DFT results

compound & symmetry & theory & theoretical energy band gap [eV] \\
\hline
CuCrTeO6 & P21, monoclinic & r²SCAN+U & 0.00 \\